Simulation summary

| formula | method | remark | log10 of the backward rate constant in s⁻¹ (300 °C, per site at unit coverages) |
|---|---|---|---|
| HCl* dissociation to Cl* and H* on the Hf/N-terminated HfN(100) surface | harmonic transition-state theory on rev-vdW-DF2 | this method missed its lab check on barriers; the program warned about an electronic state; probably too high; no saddle, as the path falls straight to the products; a reactant or product has no intact minimum | -7.4 |
| reaction HCOOH* + F* → HCOO* + HF* on the Ru(0001) surface | harmonic transition-state theory on optB88-vdW//rev-vdW-DF2 | the same calculation in rev-vdW-DF2 missed its lab check on barriers | 9.8 |